Simulation summary

near-interfacial oxygen vacancy in the HfO$_2$/Ge(001) system, 3.4 Å into the amorphous HfO2 from interface 1, the upper (001) face of Ge against HfO2, at a site bonded to 3 Hf by TASK (remark: one site in one model; includes a wider rearrangement of the stack; the defect moves or rebonds away from this site; a lower structure may be missing; the same calculation in HSE06 missed its lab check) → (+2/0) charge transition level above the Ge VBM 0.30 eV
clean Rh(111), surface Rh atom (bonded to 9 Rh, and to Cl of the adsorbate; level with the adsorbate-free surface's top heavy atom; one of 4 alike) beside the adsorbed product of the step SiCl4 → SiCl3* + Cl*, coverage 1.01 per nm² by r²SCAN ΔSCF on r²SCAN+rVV10 geometries (remark: its lab check passed, but had no case like this; the product may have lower forms) → Rh 3d5/2 core-level binding energy relative to E$_F$ (calibrated against one experimental peak) 306.88 eV, ΔE$_B$(Rh 3d5/2) relative to the substrate line -0.34 eV, Rh 3d5/2 core-level shift excluding final-state screening, relative to the same line of the substrate -0.39 eV, final-state (screening) contribution to the Rh 3d5/2 binding energy shift from the substrate line 0.05 eV
4H-SiC [P63mc], S on Si's site, 4H polytype, charge +2, C3v symmetry, local vibrational mode: the 2nd highest of 3, mostly of atoms other than the defect's S, 2-fold degenerate, in a phonon gap by HSE06 at r²SCAN's lattice (remark: its lab check passed, but had no case like this) → harm. freq. 716 cm^-1
transition state of the gas-phase ligand exchange Cu(dmap)2 + SiH2I2 → Cu(dmap)I + SiH2IOCH(CH2N(CH3)2)(CH3), doublet path; dmap: 1-dimethylamino-2-propoxide by ωB97X-D3(BJ) → breaking Cu–O bond length 2.06 Å, MBO of the breaking Cu–O bond 0.65, breaking Si–I bond length 2.73 Å, MBO of the breaking Si–I bond 0.69, distance between the Cu and I atoms of the bond being made 2.67 Å, Mayer bond order of the incipient Cu···I bond 0.51
bulk crystalline CuCl$_2$ [C2/m], etch reaction CuCl2(s) + 2 HNMe2(g) → Cu(NMe2)2(g) + 2 HCl(g) by RPBE//r²SCAN+rVV10 (remark: only r2SCAN+rVV10 has a lab check's verdict) → overall ΔE per removed atom 1.63 eV
oxygen interstitial near the heterointerface of an amorphous HfO$_2$ film on amorphous InGa$_3$Zn$_2$O$_8$, 5.9 Å into the amorphous InGa3Zn2O8 from interface 1, bonded to 1 Ga + 1 O + 1 Zn at charge 0, bonded to 3 Ga at charge -2 by DFT (r2SCAN) (remark: one site in one model; a metastable level in HSE06; the glass itself may hold the carrier; the defect moves or rebonds away from this site; its depth differs with its charge; the same calculation in HSE06 missed its lab check) → thermodynamic transition level ε(0/-1) relative to the valence band maximum of amorphous InGa$_3$Zn$_2$O$_8$ 1.14 eV
bixbyite O$_3$Sc$_2$, Co interstitial (Co$_{i}$), in the growth that favours it most, with chemical potentials relative to the elements of 0 eV for Co by r²SCAN with HSE06 band edges (remark: a lower state may be missing; not checked against measurements) → charge-state +3 formation energy (E$_F$ at the VB maximum) -4.52 eV, charge-state +2 formation energy (E$_F$ at the VB maximum) -2.97 eV, charge-state +1 formation energy (E$_F$ at the VB maximum) -0.59 eV, charge-state 0 formation energy (E$_F$ at the VB maximum) 4.51 eV, charge-state -1 formation energy (E$_F$ at the VB maximum) 9.14 eV, charge-state -2 formation energy (E$_F$ at the VB maximum) 14.59 eV
oxygen vacancy (V_O) close to the interface of SnO(001) with amorphous Al$_2$O$_3$, 7.6 Å into the SnO from interface 2, at a site bonded to 4 Sn by HSE06+D3(BJ) (remark: one site in one model; one charge is only metastable; this method missed its lab check) → optical (vertical) defect level for charge +1 → 0, referenced to the valence band edge of SnO 0.37 eV, Franck-Condon shift in the final state of the +1 → 0 charge transition 0.44 eV, optical (vertical) defect level for charge 0 → +1, referenced to the valence band edge of SnO -0.44 eV, Franck-Condon shift in the final state of the 0 → +1 charge transition 0.38 eV, offset ΔQ of the potential energy minima in the configuration coordinate diagram, +1/0 4.9 amu^½ Å
the aqueous cleavage of the Nb-N bond of NbO(OH)2-NHNbO(OH)2 (a cluster model of the oxidised surface of a nitride of Nb) by HF2⁻, 3 further explicit waters, etchant at 1 mol/L, a path on which the metal first binds the new group by ωB97M-V/C-PCM//B3LYP-D4 (remark: this method missed its lab check; the vibrations don't confirm a saddle; includes the metal's uptake of water; the metal may hold too few waters; forms with a further bridge, which can be much lower, were left out) → ΔG(separated reactants → Nb-N cleavage TS3) at 25 °C -131.0 kJ mol⁻¹
reactant complex of the gas-phase protolysis Mo((CH3)3CN)2Cl2 + N2H4 → Mo((CH3)3CN)2(NH2NH)Cl + HCl, singlet by PBE0-D3(BJ)//ωB97X-D3(BJ) (remark: not checked against measurements) → enthalpy change from the free reactants at 298 K -75.1 kJ mol⁻¹
Si–N bond-breaking reaction between OH⁻ and a cluster mimicking silicon nitride (SiF$_3$-N(SiH$_3$)$_2$) under aqueous conditions, 4 further explicit waters, etchant at 1 mol/L, an alternative to the lowest path found, associative path by PBE0-D3(BJ)/SMD//B3LYP-D4 (remark: this method missed its lab check; rough, as a constrained structure stands in for a saddle; ωB97M-V's Si-N barriers are far below those from measured etch rates) → activation free energy at 25 °C (largest rise from the reactants or any earlier minimum) 73.5 kJ mol⁻¹
a-In–Ga–Zn–O with cation ratio In:Ga:Zn = 2:1:2, Zn atom (bonded to 4 O at 1.91 to 2.06 Å), defect-free, quenched sample 7 by DFT (r2SCAN) (remark: such values missed their lab check; a learned potential made the glass) → ⁶⁷Zn quadrupolar coupling constant C_Q 16.7 MHz, quadrupole asymmetry parameter η 0.72
the gas-phase reaction Hf(N(CH3)2)3Cp + HOSiH2OSiH2OH → Hf(OSiH2OSiH2OH)(N(CH3)2)2Cp + HN(CH3)2, second reactant: a molecular model of a pair of neighbouring silanols; surface modeled: silica by ωB97X-D3(BJ) → length of the new hydrogen–oxygen bond in the first reaction product 0.99 Å, H-O Mayer BO (bond formed, product 1) 0.84
a 3-atom Ir cluster on bare InP(110), lowest form found, including any reaction with the surface by r²SCAN+rVV10 (remark: an atom lies within the surface; it reacts with the surface, and a lower structure may well be missing) → cluster net charge from Bader analysis -1.33 e, net spin magnetization of the cluster by Hirshfeld partitioning 0.4 Bohr magnetons
clean (001) face of TiSi$_2$ in the C54 structure, surface Ti atom (bonded to 8 Si, and to 5 C of the adsorbate; 0.4 Å above the adsorbate-free surface's top heavy atom) beside intact adsorbed HfCp(NMe2)3, coverage 0.64 per nm² by r²SCAN ΔSCF on r²SCAN+rVV10 geometries (remark: its lab check passed, but had no case like this; the thin slab distorts; the surface is metastable, as it has a lower form; partly dissociated, with a bond stretched by over 18%; its calibration, in a metal, may not carry over; at best metastable, as a reacted form is lower) → Ti 2p3/2 core-level binding energy relative to E$_F$ (calibrated against one experimental peak) 454.24 eV
bare α-Al2O3(0001), band of the Hf-Cl stretch of Cl bonded to Hf (mixed with the motion of the slab's own bonds; 2 modes per cell) at the reacting site after the step HfCl4 → HfCl3* + Cl*, 1.4 nm² cell by r²SCAN+rVV10 (remark: such values missed their lab check in r2SCAN+rVV10; other bonds also changed, which the equation doesn't show; the product may have lower forms; less sure, as it couples to atoms that were held) → intensity-weighted mean harmonic frequency 387 cm^-1
alpha-quartz O$_2$Si, Cu–C defect pair (Cu$_{i}$–C$_{O}$), net spin 2 μB at charge +1 and 1 μB at charge 0 by DD-r²SCAN (remark: the spin is unsure; one vibration describes it poorly; such values missed their lab check) → Huang–Rhys factor on the q = +1 potential energy surface, starting from the q = 0 structure 54, effective phonon frequency ħΩ for charge state +1 in the +1/0 configuration coordinate diagram 15 meV, Huang–Rhys factor on the q = 0 potential energy surface, starting from the q = +1 structure 94, effective phonon frequency ħΩ for charge state 0 in the +1/0 configuration coordinate diagram 12 meV, emission linewidth at 0 K for electron capture by the +1 charge state 0.53 eV, emission FWHM at 0 K for hole capture in charge state 0 0.49 eV
HfO$_4$Zr [Pc, #7], W–La defect pair (WHf–LaZr), polar orthorhombic phase, Hf and Zr in alternate (001) planes, charge -2, spin 3/2, about C1 symmetry, nucleus: W with 6 O at 2.05 to 2.21 Å, part of the defect and with the most spin by r²SCAN on HSE06 geometries (remark: transition-metal guests' couplings missed their lab check; the orbital term is left out, and may be large; the isotropic part lacks core polarization; in a test radical the isotropic part was over 25% off the all-electron value) → axial hyperfine parameter b for ¹⁸³W (with A∥ = a + 2b) -2.49 MHz
V_O near the interface of orthorhombic Hf$_{0.5}$Zr$_{0.5}$O$_2$ with its (100) face on amorphous Al$_2$O$_3$, 4.2 Å into the amorphous Al2O3 from interface 1, at a site bonded to 3 Al by hybrid DFT (HSE06) (remark: one site in one model; a metastable level; not converged with the cell's size; a lower structure may be missing; this method missed its lab check) → ε(+2/+1) above the valence band of orthorhombic-phase Hf$_{0.5}$Zr$_{0.5}$O$_2$ 3.83 eV, E$_C$ − ε(+2/+1) for orthorhombic Hf$_{0.5}$Zr$_{0.5}$O$_2$ 1.73 eV, thermodynamic transition level ε(+2/+1) relative to the valence band maximum of amorphous Al$_2$O$_3$ 3.35 eV, E$_c$ − E(+2/+1), amorphous Al$_2$O$_3$ 2.09 eV
Al(N(CH$_3$)$_2$)2(EtCp)_ads → Al(N(CH$_3$)$_2$)(EtCp)_ads + N(CH$_3$)$_2$_ads on the Al-terminated RuAl (100) surface by optB88-vdW//rev-vdW-DF2 (remark: the same calculation in rev-vdW-DF2 missed its lab check; an adsorbate's ring lies on the surface, and has nearly left its metal) → barrier height from the adsorbed reactant to the transition state 0.88 eV
H-terminated Ge(110) (one H per top Ge) with 4.4 O per nm² adsorbed, reaction 1/2 O2(g) → O(surface), 1.36 nm² cell by r²SCAN+rVV10 (remark: this method missed its lab check on metals) → coverage-averaged reaction energy, 0 → this coverage -2.77 eV, average ΔE of reaction over the coverage range from 1.5 per nm² to the present coverage -2.83 eV
hafnium replacing one silicon atom in the outermost layer of the (210) surface of TiSi terminated by silicon and titanium, axes b < c < a by BEEF-vdW on rescaled rev-vdW-DF2 geometries (remark: the same calculation in rev-vdW-DF2 missed its lab check on pure metals) → Hf_Si defect formation energy with chemical potentials from solid Hf and solid Si 2.66 eV, impurity segregation energy, E(this site) − E(same site type 5.0 Å deep) -0.83 eV
bare In0.5Ga0.5As(110), etch step *InCl2 + Cl2(g) → *InCl2-Cl + Cl (on 1 As and 1 In), where Cl is shared with In (Cl2 splitting its Cl-Cl bond; once the site has reacted with 2 Cl2), 1.46 nm² cell by r²SCAN+rVV10 (remark: a surface atom is also pulled from its site; the alloy is an ordered stand-in; the reacting atom has left the lattice) → new indium–chlorine bond length in the product 2.41 Å
Ru(0001) covered by a quarter monolayer of hcp-hollow O in a (2×2) structure, band of the torsion of CH3 bonded to C (mixed with the motion of the slab's own bonds; one mode per cell) at the reacting site after the step ZnEt2 → ZnEt* + Et*, 1.0 nm² cell by DFT (PBEsol) (remark: such values missed their lab check in r2SCAN+rVV10; the product may have lower forms) → harm. freq. 331 cm^-1
indium zinc oxide (amorphous, 2 In per 1 Zn), H atom (neighbours In at 1.98 Å (which has 5 O), In at 2.08 Å (4 O); nearest O at 2.63 and 2.67 Å) at an O vacancy holding two H (charge +2; as one H on metal and a hydroxyl; the missing O was bonded to 3 In and 1 Zn; nearest metals In at 2.1 Å, In at 2.1 Å, In at 2.6 Å, Zn at 2.9 Å and In at 3.2 Å) by DFT (r2SCAN) (remark: such values missed their lab check, which had only other elements; a learned potential made the glass) → quadrupolar coupling C_Q(²H) 0.028 MHz, quadrupole asymmetry parameter η 0.59
Cu substituting for Al at the Σ5 (310)[001] symmetric tilt grain boundary in θ-CuAl2, 2.2 solute atoms per nm² by r²SCAN + Landauer transport (remark: this method missed its lab check on pure metals' clean boundaries; may include another fault beside the boundary; may not be converged) → impurity-induced excess boundary resistance (resistance × area) 0.062 fΩ m², area-specific resistance 0.564 fΩ m², ⟨R⟩, average electron reflection probability 34.3 %, area-normalised Landauer conductance, G/A 0.6076 ×10¹⁵ S/m²
the reaction SiH3N(CH3)2* → SiH2N(CH3)2* + H* on Si-terminated IrSi(011) (axes b < a < c) precovered with 19.1 Ir per nm², 1.57 nm² cell by RPBE//rev-vdW-DF2 (remark: the saddle is mainly another motion than the bond's breaking; the clean surface's value is doubtful) → coverage-induced shift of the transition-state energy from its clean-surface value, both relative to the gas phase -0.19 eV
gas-phase formation of Al(OH)2Cl and HCl from Al(OH)Cl2 and H2O by protonolysis by collision-limit rate theory on r²SCAN-D4//ωB97X-D3(BJ) (remark: the same calculation in ωB97M-V missed its lab check on rates; no saddle was found, and the real rate may be far lower) → upper bound on log10 k$_{HPL}$ at 100 °C (k in cm³/molecule/s) -12.2, upper bound on log10 k$_{HPL}$ at 200 °C (k in cm³/molecule/s) -11.6, upper bound on log10 k$_{HPL}$ at 300 °C (k in cm³/molecule/s) -11.2, upper bound on log10 k$_{HPL}$ at 400 °C (k in cm³/molecule/s) -10.9
indium gallium oxide (amorphous, 3 In per 1 Ga), Ga atom (bonded to 4 O at 1.83 to 1.93 Å), defect-free, quenched sample 6 by HSE06 on r²SCAN geometries (remark: such values missed their lab check; a learned potential made the glass) → nuclear quadrupole coupling constant C_Q of ⁷¹Ga -12.2 MHz
a-In–Ga–Zn–O with cation ratio In:Ga:Zn = 3:2:1, Ga atom (bonded to 5 O at 1.84 to 2.00 Å), defect-free, quenched sample 6 by HSE06 on r²SCAN geometries (remark: such values missed their lab check; a learned potential made the glass) → nuclear quadrupole coupling constant C_Q of ⁷¹Ga -16.2 MHz
monolayer 1T-HfSe2 by HSE06+D3(BJ)//r²SCAN+rVV10 (remark: a thin slab's edges, which may be those of its other face) → valence band maximum relative to the vacuum level -6.10 eV, conduction band minimum relative to the vacuum level -4.78 eV
insertion reaction SiH$_2$Cl$_2$ + GeH$_2$ → GeH$_3$SiHCl$_2$ in the gas phase by transition-state theory with Eckart tunneling on ωB97M-V//ωB97X-D3(BJ) (remark: this method missed its lab check on rates; a lower saddle may exist; overstated, as the saddle lies below the reactants; may be far slower at low pressure) → log10(k$_∞$/cm³ molecule⁻¹ s⁻¹) at 100 °C -12.8, log10(k$_∞$/cm³ molecule⁻¹ s⁻¹) at 200 °C -12.9, log10(k$_∞$/cm³ molecule⁻¹ s⁻¹) at 300 °C -13.0, log10(k$_∞$/cm³ molecule⁻¹ s⁻¹) at 400 °C -13.0